DFT results

| formula | symmetry | system | theory | remark | result |
|---|---|---|---|---|---|
| TiNbCN | Pmm2, #25 | - | r2SCAN+SOC | - | average DOS within approximately ±0.2 eV of the Fermi level 0.648 states/eV per atom; average Fermi velocity 2.772 10⁵ m/s |
| Mo | - | - | HLE17 | - | average DOS within approximately ±0.2 eV of the Fermi level 0.740 states/eV per atom; average Fermi velocity 7.628 10⁵ m/s |
| NbO | Pm-3m | -0.5% uniaxial strain along [111] | WC | - | average DOS within approximately ±0.2 eV of the Fermi level 0.376 states/eV per atom; strain energy E_s 0.310 meV per atom; uniaxial normal stress (compression negative) -1.532 GPa |
| C54 TiSi₂ | - | +1.6% (100) biaxial strain, out-of-plane dimension fixed | HSEsol | - | average DOS within approximately ±0.2 eV of the Fermi level 0.299 states/eV per atom |
| Zn₇Rh | Fm3̄m, #225 | - | DFT (r2SCAN) | doubtful | average DOS within approximately ±0.2 eV of the Fermi level 0.304 states/eV per atom |
| FeB-type TiSi | Pnma, #62 | (001) in-plane biaxial strain of +0.5% | DFT (LDA) | - | average DOS within approximately ±0.2 eV of the Fermi level 0.315 states/eV per atom |
| Y₃N₂ | R3̄m, #166 | - | r2SCAN+D3(BJ) | - | average DOS within approximately ±0.2 eV of the Fermi level 0.573 states/eV per atom |
| Ba2AuCu | Fm-3m | - | DFT (PBEsol) | - | average DOS within approximately ±0.2 eV of the Fermi level 0.909 states/eV per atom; arithmetic mean of the Voigt and Reuss shear moduli 14.81 GPa; E_VRH 38.78 GPa; elastic stiffness coefficient c11 53.95 GPa; elastic stiffness coefficient c12 23.78 GPa; elastic stiffness coefficient c44 14.64 GPa |
| TaWSe₃S | Pm, #6 | (001) in-plane biaxial strain of +1.5% | HISS+SOC | - | average DOS within approximately ±0.2 eV of the Fermi level 0.320 states/eV per atom |
| CoCu₂In | P4/mmm, #123 | in the unit cell of PdCu₂In | HSEsol | - | average DOS within approximately ±0.2 eV of the Fermi level 0.256 states/eV per atom; degree of spin polarisation around E_F -9.73 %; largest on-site spin moment 2.046 Bohr magnetons |
| NiPdAg₄ | Pmmm, #47 | - | hybrid DFT (HSE06) | - | average DOS within approximately ±0.2 eV of the Fermi level 0.289 states/eV per atom; arithmetic mean of the Voigt and Reuss shear moduli 35.99 GPa; E_VRH 97.64 GPa; VRH Poisson's ratio 0.356; polycrystalline longitudinal elastic wave velocity v_l 3.945 km s⁻¹; polycrystalline transverse sound velocity 1.864 km s⁻¹ |
| Hf₂SiAs₃ | P4̄m2, #115 | - | SCAN | - | average DOS within approximately ±0.2 eV of the Fermi level 0.279 states/eV per atom |
| PtNiGeSi | Pmc2₁, #26 | - | DFT (r2SCAN) | - | average DOS within approximately ±0.2 eV of the Fermi level 0.248 states/eV per atom |
| TiTaCSi | Pmm2, #25 | - | vdW-DF2 | - | average DOS within approximately ±0.2 eV of the Fermi level 0.556 states/eV per atom |
| NbSi | Pnma, #62 | - | hybrid DFT (HSE06) | - | average DOS within approximately ±0.2 eV of the Fermi level 0.398 states/eV per atom |
| MoS₃ | Imma, #74 | (001) in-plane biaxial strain of +1% | DFT (PBEsol) | - | average DOS within approximately ±0.2 eV of the Fermi level 0.657 states/eV per atom; strain energy E_s 1.956 meV per atom; half-trace of the in-plane stress tensor (compression negative) 1.721 GPa |
| C49 HfSi2 | Cmcm | at 8 GPa | hybrid DFT (HSE06) | - | average DOS within approximately ±0.2 eV of the Fermi level 0.198 states/eV per atom |
| CrGa₂Se₄ | P3̄m1, #164 | - | r2SCAN+rVV10 | - | average DOS within approximately ±0.2 eV of the Fermi level 0.384 states/eV per atom; degree of spin polarisation around E_F 71.63 %; largest on-site spin moment 3.619 Bohr magnetons |
| ZrAs | R3m, #160 | - | LAK | - | average DOS within approximately ±0.2 eV of the Fermi level 0.247 states/eV per atom; average Fermi velocity 3.222 10⁵ m/s |
| Pb₄GeSn₃ | Amm2, #38 | - | HLE17 | - | average DOS within approximately ±0.2 eV of the Fermi level 0.206 states/eV per atom |
| LuSi | Cmcm, #63 | in the unit cell of HfSi | DFT (r2SCAN) | - | average DOS within approximately ±0.2 eV of the Fermi level 0.518 states/eV per atom |
| AuInGe | F4̄3m, #216 | - | LAK | - | average DOS within approximately ±0.2 eV of the Fermi level 0.296 states/eV per atom; average Fermi velocity 10.04 10⁵ m/s |
| GaB₂NSb₂ | P3m1, #156 | in the unit cell of GaB₂NAs₂ | DFT (r2SCAN) | - | average DOS within approximately ±0.2 eV of the Fermi level 0.070 states/eV per atom |
| NiCo₃GeSi₃ | R3, #146 | - | DFT (LDA) | - | average DOS within approximately ±0.2 eV of the Fermi level 0.395 states/eV per atom |